Simulation summary

At the PET-OMAD-S (machine-learned potential) level, ordered Ta<sub>0.5</sub>Nb<sub>0.5</sub>C (P4/mmm) shows an elastic constant C44 of 100.3 GPa.

At the SevenNet-0 (machine-learned potential) level, C<sub>2</sub>SiTi (P6<sub>3</sub>mc) shows an elastic constant C44 of 62.62 GPa.

At the SevenNet-l3i5 (machine-learned potential) level, AlO<sub>3</sub>Sc (R32) shows an elastic constant C44 of 90.53 GPa, a highest zone-centre vibration of the computed cell of 670.1 cm⁻¹, a Poisson's ratio (Hill average) of 0.290, a longitudinal speed of sound in a polycrystal of 9.162 km/s, a transverse speed of sound in a polycrystal of 4.984 km/s and an elastic Debye temperature of 759.8 K. Experimentally, AlO3Sc (perovskite, Pnma) has a longitudinal speed of sound of 10.08 km/s (isotropic aggregate) and a transverse speed of sound of 5.72 km/s (isotropic aggregate).

According to PET-OMat-S+D3(BJ) (machine-learned potential), ordered RbCl<sub>0.5</sub>I<sub>0.5</sub> (P4/mmm) has an elastic constant C44 of 4.04 GPa, a Poisson's ratio (Hill average) of 0.292, a longitudinal speed of sound in a polycrystal of 2.605 km/s, a transverse speed of sound in a polycrystal of 1.411 km/s and an elastic Debye temperature of 141.8 K.

According to PET-MAD-S 1.6 (machine-learned potential), NRuTa (P4/nmm) has an elastic constant C44 of 151.5 GPa.

According to MACE-MPA-0 (machine-learned potential), AgCoCu<sub>2</sub> (P-6m2) has an elastic constant C44 of 29.98 GPa, a Poisson's ratio (Hill average) of 0.349, a longitudinal speed of sound in a polycrystal of 4.314 km/s, a transverse speed of sound in a polycrystal of 2.075 km/s and an elastic Debye temperature of 292.1 K.

At the PET-OMAD-S (machine-learned potential) level, In<sub>3</sub>PSb<sub>2</sub> (P3m1) shows an elastic constant C44 of 18.38 GPa.

At the PET-MAD-S 1.6 (machine-learned potential) level, Zr3CN (R3c) shows an elastic constant C44 of 107.9 GPa and a Poisson's ratio (Hill average) of 0.230.

According to SevenNet-0 (machine-learned potential), Nb<sub>4</sub>NiSn (P4/mcc) has an elastic constant C44 of 42.78 GPa, a highest zone-centre vibration of the computed cell of 283.8 cm⁻¹ and a Poisson's ratio (Hill average) of 0.422.

According to GGA-PBE, chalcopyrite As<sub>2</sub>BeSi has an elastic constant C44 of 69.85 GPa, a Poisson's ratio (Hill average) of 0.200, a longitudinal speed of sound in a polycrystal of 6.186 km/s, a transverse speed of sound in a polycrystal of 3.790 km/s and an elastic Debye temperature of 463.9 K.

According to GGA-PBE, lithium selenogallate (LiGaSe<sub>2</sub>) (R3m) (remark: doubtful) has an elastic constant C44 of 10.11 GPa, a Poisson's ratio (Hill average) of 0.318, a longitudinal speed of sound in a polycrystal of 3.513 km/s, a transverse speed of sound in a polycrystal of 1.815 km/s and an elastic Debye temperature of 209.2 K.

At the PET-OMat-S (machine-learned potential) level, MoN<sub>2</sub>Zr (P-6m2) shows an elastic constant C44 of 118.8 GPa, a Poisson's ratio (Hill average) of 0.309, a longitudinal speed of sound in a polycrystal of 7.166 km/s, a transverse speed of sound in a polycrystal of 3.769 km/s and an elastic Debye temperature of 565.1 K.

According to PET-MAD-S 1.6 (machine-learned potential), ordered Hf<sub>0.4</sub>Zr<sub>0.6</sub>N (R-3m) has an elastic constant C44 of 171.1 GPa and a Poisson's ratio (Hill average) of 0.242.

At the SevenNet-0 (machine-learned potential) level, Al4Ni3Ag (R-3m) shows an elastic constant C44 of 59.12 GPa, a highest zone-centre vibration of the computed cell of 370.0 cm⁻¹, an energy of mixing from AlAg and AlNi in the R-3m structure of 56.79 meV/atom, a Poisson's ratio (Hill average) of 0.371, a longitudinal speed of sound in a polycrystal of 5.578 km/s and a transverse speed of sound in a polycrystal of 2.526 km/s.

At the MACE-MPA-0+D3(BJ) (machine-learned potential) level, ordered Na<sub>0.5</sub>Li<sub>0.5</sub>Ta<sub>0.5</sub>Nb<sub>0.5</sub>O<sub>3</sub> (R3) shows an elastic constant C44 of 60.93 GPa, a highest zone-centre vibration of the computed cell of 912.0 cm⁻¹, an energy of mixing from Li2TaNbO6 and Na2TaNbO6 in the R3 structure of 20.21 meV/atom, a Poisson's ratio (Hill average) of 0.259, a longitudinal speed of sound in a polycrystal of 5.947 km/s and a transverse speed of sound in a polycrystal of 3.393 km/s.

At the PET-OMAD-S (machine-learned potential) level, ordered BiSb<sub>0.75</sub>As<sub>0.25</sub> (R3m) shows an elastic constant C44 of 25.90 GPa, a highest zone-centre vibration of the computed cell of 138.9 cm⁻¹ and an energy of mixing from BiSb and BiAs in the R3m structure of 13.09 meV/atom.

According to PET-OMat-S+D3(BJ) (machine-learned potential), ordered GaTe<sub>0.5</sub>Se<sub>0.5</sub> (P3m1) has an elastic constant C44 of 10.28 GPa and a Poisson's ratio (Hill average) of 0.248.

According to GGA-PBE, AlAs<sub>3</sub>GaIn (P3m1) (remark: doubtful) has an elastic constant C44 of 28.36 GPa, a Poisson's ratio (Hill average) of 0.268, a Vickers hardness (empirical estimate) of 4.607 GPa, a longitudinal speed of sound in a polycrystal of 4.515 km/s, a transverse speed of sound in a polycrystal of 2.543 km/s and an elastic Debye temperature of 285.8 K.

At the GFN1-xTB (tight binding) level, alpha-bismuth triselenide shows an elastic constant C44 of 17.64 GPa and a Poisson's ratio (Hill average) of 0.342.

According to SevenNet-0 (machine-learned potential), Al<sub>5</sub>CoNi<sub>4</sub> (P4/mmm) has an elastic constant C44 of 73.89 GPa, a Poisson's ratio (Hill average) of 0.380, a longitudinal speed of sound in a polycrystal of 6.239 km/s, a transverse speed of sound in a polycrystal of 2.741 km/s and an elastic Debye temperature of 403.0 K.

At the MEAM (force field) level, MnFe2 (P-3m1) shows an elastic constant C44 of 62.99 GPa, a Poisson's ratio (Hill average) of 0.277, a longitudinal speed of sound in a polycrystal of 5.685 km/s, a transverse speed of sound in a polycrystal of 3.159 km/s and an elastic Debye temperature of 458.6 K.

At the MACE-MPA-0 (machine-learned potential) level, CdMnTe<sub>2</sub> (P-3m1) (remark: not the ground state) shows an elastic constant C44 of 10.87 GPa.

According to PET-OMat-S (machine-learned potential), Ag<sub>2</sub>Al<sub>3</sub>Ni (P4/mmm) has an elastic constant C44 of 20.91 GPa, a Poisson's ratio (Hill average) of 0.386, a longitudinal speed of sound in a polycrystal of 4.573 km/s, a transverse speed of sound in a polycrystal of 1.967 km/s and an elastic Debye temperature of 267.8 K.

According to PET-OMat-S+D3(BJ) (machine-learned potential), 1T-HfSe2 (P-3m1) has an elastic constant C44 of 17.07 GPa and a Poisson's ratio (Hill average) of 0.207.

According to PET-MAD-S 1.6 (machine-learned potential), ordered Cd<sub>0.5</sub>Hg<sub>0.5</sub>Se<sub>0.5</sub>Te<sub>0.5</sub> (P3m1) has an elastic constant C44 of 11.35 GPa, a Poisson's ratio (Hill average) of 0.356, a longitudinal speed of sound in a polycrystal of 2.989 km/s, a transverse speed of sound in a polycrystal of 1.414 km/s and an elastic Debye temperature of 148.8 K.

According to GGA-PBEsol, β-tin(IV) nitride (P6<sub>3</sub>/m) has an elastic constant C44 of 33.79 GPa, a highest zone-centre vibration of the computed cell of 760.7 cm⁻¹, a Poisson's ratio (Hill average) of 0.375, a Vickers hardness (empirical estimate) of 4.733 GPa, a longitudinal speed of sound in a polycrystal of 5.155 km/s and a transverse speed of sound in a polycrystal of 2.305 km/s. In experiments on Sn3N4 (γ, spinel, Fd-3m), the Vickers hardness is 11 GPa.

According to PET-OMat-S (machine-learned potential), HgPd<sub>2</sub>Te<sub>3</sub> (P-3m1) has an elastic constant C44 of 16.27 GPa, a highest zone-centre vibration of the computed cell of 197.6 cm⁻¹, a Poisson's ratio (Hill average) of 0.347, a longitudinal speed of sound in a polycrystal of 2.818 km/s, a transverse speed of sound in a polycrystal of 1.363 km/s and an elastic Debye temperature of 154.8 K.

According to MACE-MPA-0 (machine-learned potential), Ag<sub>2</sub>In<sub>3</sub> (P-3m1) has an elastic constant C44 of 8.75 GPa, a Poisson's ratio (Hill average) of 0.442, a longitudinal speed of sound in a polycrystal of 2.602 km/s, a transverse speed of sound in a polycrystal of 0.842 km/s and an elastic Debye temperature of 99.22 K.

According to GGA-PBEsol, La2MnGa6 (Fm-3m) has an elastic constant C44 of 36.12 GPa and a largest spin moment on one atom of 2.453 μB.

At the r2SCAN+D3(BJ) level, A7 P (R-3m) (remark: doubtful: differences from other cells or methods may come from unequal k-meshes, smearings or other settings) shows an elastic constant C44 of 106.3 GPa.

At the PET-OMat-S (machine-learned potential) level, Fe<sub>2</sub>PdPt (P4/mmm) shows an elastic constant C44 of 103.5 GPa.

According to GGA-PBEsol, Al<sub>2</sub>RhRu (P4/mmm) has an elastic constant C44 of 126.2 GPa and a Poisson's ratio (Hill average) of 0.265.